| Compound | System | Method | Remark | Result |
|---|---|---|---|---|
| amorphous SiO2 surface carrying 4.1 × 10¹⁴ OH/cm² | band of the bend of OH bonded to Si (mixed with the Si-O stretch of OH bonded to Si; the lower in wavenumber of 2 such; one mode per cell) at the reacting site before the step O-H* + O-SiCl3* → (O)2SiCl2* + HCl (earlier: SiCl4 binds at O-H and loses Cl as HCl), supercell cross-section 1.5 nm² | DFT-PBEsol | not checked against measurements; one small patch, and a learned potential made the glass; rough, from few k-points | IR band intensity per simulation cell (sum over both field directions parallel to the surface) 48 km/mol |
| Si(100)-(2×1) surface made up of H–Si–Si–OH dimers with all OH groups on one side of the row | band of the rock of CH3 bonded to Si (mixed with the antisymmetric Si-C stretch of CH3 bonded to Si; the 2nd highest in wavenumber of 3 such; 2 modes per cell) at the reacting site after the step O-H* + SiMe3(NMe2) → O-SiMe3* + HNMe2, supercell cross-section 1.2 nm² | rev-vdW-DF2 | not checked against measurements; the product may have lower forms | infrared intensity I⊥ (per cell, field perpendicular to the surface plane) 1.5 km/mol |